Simulation summary

r2SCAN+rVV10 run on CuV₂Te₄ [Fd3̄m] finished: cell volume per atom = 24.9 Å³/atom